DFT results

With r2SCAN+rVV10, we obtain for the reaction O-H* + Ru(EtCp)2 → O-Ru(EtCp)* + EtCpH (Ru(EtCp)2 = bis(ethylcyclopentadienyl)ruthenium) at a full inhibitor layer of (dimethylamino)trimethylsilane (bound by SiMe3(NMe2) + H* → SiC3H9* + C2H7N; 0.7 per nm²) on amorphous SiO2 with a methylated surface, used as a model of SiOCH, having 2.8 Si-CH3 and 1.4 OH per square nanometer (1.45 nm² periodic slab model) (remark: one patch of a glass that a learned potential made; the slab may have a lower form) a H–C distance between the reacting atoms in the transition state of 1.35 Å, a Ru–O distance between the reacting atoms in the transition state of 2.14 Å, an O–H distance between the reacting atoms in the transition state of 1.26 Å, a shortest reacting Ru–C bond distance in the transition-state structure, of 5 of 2.18 Å and a maximum reacting Ru-C separation at the transition state among 5 of 3.02 Å.
With r2SCAN+rVV10, we obtain for the reaction N-H* + RuCpEt(CO)2 → N-RuEt(CO)2* + CpH (RuCpEt(CO)2 = dicarbonyl(cyclopentadienyl)(ethyl)ruthenium) at a full inhibitor layer of acetic acid (bound by AcOH + NH2* → C2H3O2* + NH3; 4.3 per nm²) on amorphous Si3N4 with 4.3 NH2 and 4.3 NH per nm² (1.16 nm² cell) (remark: one patch of a glass that a learned potential made; the slab has a lower form) a H–C distance between the reacting atoms in the transition state of 1.39 Å, a Ru–N distance between the reacting atoms in the transition state of 2.15 Å, a N–H distance between the reacting atoms in the transition state of 1.39 Å, a shortest reacting Ru–C bond distance in the transition-state structure, of 5 of 2.34 Å and a maximum reacting Ru-C separation at the transition state among 5 of 3.62 Å.